Calculated properties

| crystal | space group | theory | result |
|---|---|---|---|
| InVBr₃ | Pnma, #62 | r2SCAN+U+rVV10 | minimum vanadium–bromine bond distance d_min 2.62 Å; minimum indium–bromine bond distance d_min 3.16 Å |
| WMo₂ | Fmmm, #69 | r²SCAN | W 5d PDOS per atom integrated over occupied states 4.9; occupied W 5d band centre relative to EF -3.17 eV; Mo 4d PDOS per atom integrated over occupied states 5.2; occupied Mo 4d band centre relative to EF -3.02 eV |
| Mg₆PtAg | R3̄m, #166 | r²SCAN | unscreened free-carrier plasma energy ħω_p 6.99 eV; lowest principal unscreened plasma frequency 6.83 eV; lowest plasmon frequency 12.04 eV; localized surface plasmon resonance quality factor −ε1/ε2 at 633 nm 0.35; αs (opaque sample) 27 %; T_vis of a 10 nm film 18 % |
| V₂Se₃ | P1̄, #2 | r²SCAN | maximum ρλ over the transport axes 305 ×10⁻¹⁶ Ω m²; transport spin polarization Pt 100 % |
| La₈PtGa₂ | C2/m, #12 | r²SCAN | σ_abs/V for a small spherical nanoparticle in water at λ = 400–700 nm 16 μm²/μm³; σ_abs/V for a small spherical nanoparticle in water at λ = 700–1350 nm 4.0 μm²/μm³ |
| C10H17AuCuN6O | P-1 | r2SCAN+rVV10 | minimum oxygen–hydrogen bond distance d_min 0.97 Å; minimum carbon–hydrogen bond distance d_min 1.09 Å; minimum carbon–nitrogen bond distance d_min 1.16 Å; minimum copper–oxygen bond distance d_min 1.94 Å; minimum gold–carbon bond distance d_min 1.99 Å |
| TaNbS₄ | P6̄m2, #187 | r2SCAN+rVV10 | mean atomic volume 19.8 A^3/atom |
| SrAg9Zn3 | C2/m | r²SCAN | σ_abs/V for a small spherical nanoparticle in water at λ = 400–700 nm 21 μm²/μm³; σ_abs/V for a small spherical nanoparticle in water at λ = 700–1350 nm 2.4 μm²/μm³ |
| LuTeCl | Pmmn, #59 | HSE | calculated band-gap energy 1.79 eV |
| PmAsO₄ | I4₁/amd, #141 | r²SCAN | in-plane (ab) electron effective mass 0.48 m_0; effective electron mass in the c direction 0.49 m_0 |
| PdPt₂B | Cmcm, #63 | r²SCAN | modulus of the boron nuclear quadrupole coupling e²Qq/h 0.171 MHz; highest pure quadrupole resonance frequency of boron 0.088 MHz |
| FeNi₅ | Cmmm, #65 | r²SCAN | d ln M/d ln V 0.52; inverse volume compressibility 214 GPa |
| C₁₆H₁₁Cl₄CsO₆ | P1̄, #2 | r2SCAN+rVV10 | mdh* 10 m_0; effective density of states in the valence band at 300 K 7.9e+20 per cm³; energy separation between the two highest valence bands 0.00 eV |
| YAuGa | C2/m, #12 | r²SCAN | hyperbolic bandwidth 0.00 eV; average interband ε₂ between 800 and 2500 nm 31 |
| AuSnSe2 | R-3m | r2SCAN+rVV10 | σ_abs/V for a small spherical nanoparticle in water at λ = 400–700 nm 8.0 μm²/μm³; σ_abs/V for a small spherical nanoparticle in water at λ = 700–1350 nm 5.2 μm²/μm³ |
| La₂Y₂Co | C2/m, #12 | r²SCAN | DOS at EF 1.16 per eV per atom |
| Zr2Pd4Al3 | C2/m | r²SCAN | maximum ρλ over the transport axes 22.8 ×10⁻¹⁶ Ω m² |
| NiAu₂Bi₄ | R3̄m, #166 | r2SCAN+rVV10 | mean Bader effective charge QB of Ni -0.17 e; mean Bader effective charge QB of Au -0.63 e; mean Bader effective charge QB of Bi 0.36 e |
| Y₂Cr₄Si₃C₃ | C2/c, #15 | r²SCAN | minimum chromium–carbon bond distance d_min 1.98 Å; minimum yttrium–carbon bond distance d_min 2.37 Å; NN Si–Si separation 2.63 Å |
| Cu₂S₂O₇ | C2/c, #15 | r²SCAN | energy above hull (E_hull) 159 meV/atom; cohesive energy of the solid 4.07 eV/atom; density 3.38 g/cc |
| KBi₃O₄Br₂ | Amm2, #38 | r²SCAN | calculated spin-orbit-corrected direct band-gap energy 2.70 eV |
| TiRuSn | Pnma | r²SCAN | maximum ρλ over the transport axes 30.7 ×10⁻¹⁶ Ω m²; transport spin polarization Pt 9 % |
| K2AgCl2F2 | Cmce | HSE | calculated smallest direct band-gap energy Eg,dir 1.96 eV |
| VFePd₄ | Pmmm, #47 | r²SCAN | formation enthalpy -0.22 eV/atom |
| SbOF₃ | Imma, #74 | HSE | calculated band-gap energy 4.09 eV |
| C₃₀H₃₄Co₂N₄O₈ | P1̄, #2 | r2SCAN+rVV10 | minimum nitrogen–hydrogen bond distance d_min 1.01 Å; minimum hydrogen–carbon bond distance d_min 1.08 Å; minimum carbon–oxygen bond distance d_min 1.25 Å; minimum nitrogen–carbon bond distance d_min 1.33 Å; NN C–C separation 1.38 Å; minimum cobalt–oxygen bond distance d_min 1.99 Å |
| MgZr₄In | Cmmm, #65 | r²SCAN | maximum ρλ over the transport axes 32.7 ×10⁻¹⁶ Ω m² |
| La₂AuZn₃Al₄ | P4̄m2, #115 | r²SCAN | mean Bader basin volume V_Bader of La 23.0 Å3; mean Bader basin volume V_Bader of Au 30.1 Å3; mean Bader basin volume V_Bader of Zn 23.1 Å3; mean Bader basin volume V_Bader of Al 14.0 Å3 |
| C₁₆H₁₂O₅ | P1̄, #2 | r2SCAN+rVV10 | electron effective mass mn* (density of states) 3.3 m_0; effective conduction band density of states (300 K) 1.5e+20 per cm³; splitting between the lowest and second-lowest conduction bands 0.42 eV; effective mass (holes) 4.0 m_0; mdh* 5.0 m_0; effective density of states in the valence band at 300 K 2.8e+20 per cm³ |
| HfNi₂Rh | P4/mmm, #123 | r²SCAN | magnetic moment per atom 0.17 μB per atom |
| Li₂MnF₄ | P4₃22, #95 | r2SCAN+U | mean atomic volume 10.9 A^3/atom |
| Ni₃S₂ (nickel subsulfide) | P4̄2₁m, #113 | r²SCAN | Vzz at the S nucleus -2.88 ×10²¹ V/m²; asymmetry parameter η of the S EFG tensor 0.53; modulus of the sulfur nuclear quadrupole coupling e²Qq/h 4.83 MHz; highest pure quadrupole resonance frequency of sulfur 2.53 MHz |